DFT results

a lone F ad-atom on Ir(110) was studied in GGA-PBEsol (remark: the same calculation in r2SCAN+rVV10 missed its lab check on barriers; the saddle is unconfirmed), where its hopping diffusion barrier in the second easiest direction equals 0.265 eV.